CaBiSiO4Cl (P2/c) by r2SCAN+rVV10 => average potential for lithium uptake down to 1.5 V 2.26 V, capacity for lithium uptake on discharge to 1.5 V 214 mAh/g, ΔV/V (Li half-cell, discharged to 1.5 V) 25 %, proportion of total capacity available from complete Bi reduction 100 %